Simulation summary

Calculations on CH on Se's site in free-standing monolayer PdSe2 (pentagonal) with HSE06 (remark: such sites, shapes and spins missed their lab check) yield a M_tot (spin only, q = +1) of 0.0 μB, a M_tot (spin only, q = 0) of 1 μB and a M_tot (spin only, q = -1) of 0.0 μB.

Calculations on the elementary step ZrI* → Zr* + I* over the Si-terminated (021) surface of ZrSi2 (cell axes c < a < b) with RPBE//rev-vdW-DF2 yield an activation energy (E_a) relative to the adsorbed reactant state of 1.35 eV.

With r2SCAN-D4/SMD//B3LYP-D4, we obtain for attack by H2O2, with retention of its O–O bond, that ruptures the Ti–O bond of a Ti(OH)3-OTi(OH)3 cluster representing TiO2 in aqueous medium (3 additional explicit waters, etchant concentration 1 mol/L, via initial coordination of the entering group to the metal) (remark: this method missed its lab check; includes the metal's uptake of water; the metal may hold too few waters; forms with a further bridge, which can be much lower, were left out) a complexation free energy at 25 °C (reactant complex minus separated reactants) of -5.7 kJ/mol, a Gibbs free energy of the first transition state (Ti-O bond formation) relative to the separated reactants at 25 °C of -2.3 kJ/mol, a Gibbs free energy of the first intermediate (bond intact, new non-water ligand on the metal) relative to the separated reactants at 25 °C of -10.1 kJ/mol, a ΔG(separated reactants → TS2) at 25 °C (H transfer) of -11.3 kJ/mol, a relative free energy of the bond-intact second intermediate bearing a new non-aqua ligand on the metal (25 °C, sum of isolated reactants set to zero) of -32.9 kJ/mol and a relative Gibbs energy of the third transition state (hydrogen transfer, 25 °C, separated reactants = 0) of -39.4 kJ/mol.

With r²SCAN, we obtain for a Zn atom (neighbours O at 1.85, 1.86, 2.06 and 2.41 Å; nearest metal In at 2.87 Å; 2.63 Å from the defect) at an O vacancy (charge +2; the missing O was bonded to 2 In and 2 Zn; nearest metals Zn at 2.2 Å, In at 2.5 Å, Zn at 2.6 Å, In at 2.7 Å and Zn at 3.6 Å) in amorphous In-Ga-Zn oxide (In:Ga:Zn = 3:1:1) (remark: not checked against measurements; a learned potential made the glass; without the cell's charged background, about 0.2 eV higher per unit of positive charge; with the core hole its sign may differ) an initial-state chemical shift of the Zn 1s binding energy from its mean in the defect-free film of 1.01 eV and a Zn 1s BE shift (initial state only, same atom, defective minus pristine) of 0.90 eV.

With harmonic transition-state theory on RPBE//rev-vdW-DF2, we obtain for the reaction Al(EtCp)(CH3)2* → Al(CH3)2* + (EtCp)* on Al-terminated RuAl(100) (remark: an adsorbate's ring lies on the surface, and has nearly left its metal) a log10 of the forward rate coefficient in s⁻¹ at 200 °C of 7.5, a log10 of the forward rate coefficient in s⁻¹ at 300 °C of 8.3 and a log10 of the forward rate coefficient in s⁻¹ at 400 °C of 8.9.

With PBEsol ΔSCF on r2SCAN+rVV10 geometries, we obtain for a Si atom (bonded to 3 C and N) of intact adsorbed SiMe3(NMe2) on bare 4H-SiC(11-20) (adsorption density 0.93 nm⁻²) (remark: its lab check passed, but had no case like this; at best metastable, as a reacted form is lower) a BE(Si 2p3/2) relative to E_vac of the surface prior to adsorption (single-line experimental calibration) of 106.72 eV and a ΔBE(Si 2p3/2) vs. the substrate peak of 1.15 eV.

Calculations on the ligand transfer F* + Si(CH3)3(NMe2) → NMe2* + SiF(CH3)3, which hands NMe2 to a top Hf atom (originally bonded to 5 F and 3 O) on fluorinated monoclinic HfO2(-111) surface at a F coverage of 18.3 nm⁻² (surface unit cell of 1.31 nm²) with r2SCAN+rVV10 (remark: the starting site has a lower form; the surface is metastable, as it has a lower form) yield a N-Hf separation at the saddle point (bond formed in the reaction) of 2.18 angstrom, a Si-F separation at the saddle point (bond formed in the reaction) of 1.87 angstrom, a Si-N separation at the saddle point (bond broken in the reaction) of 2.25 angstrom, a F-Hf separation at the saddle point (bond broken in the reaction) of 2.08 angstrom and a lower-bound estimate of the imaginary harmonic frequency at the transition state of 112 1/cm.

Calculations on Cl on O's site next to Ta on Zr's site in monoclinic ZrO2 (space group P21/c) (charge +1, spin 1/2, on the O site with 3 Zr at a mean 2.09 Å, about C1 symmetry, nucleus: O with 2 Zr at 2.08 to 2.11 Å and 1 Ta at 2.10 Å, 2.1 Å from the atom with the most spin) with HSE06 yield a ¹⁷O HFC principal value A_ii (lowest in magnitude) of 6.41 MHz, a ¹⁷O A-tensor eigenvalue of intermediate magnitude of -7.56 MHz, a largest-magnitude principal value of the ¹⁷O hyperfine tensor of 7.90 MHz and a core spin-polarisation contribution to A_iso(¹⁷O) of 2.17 MHz.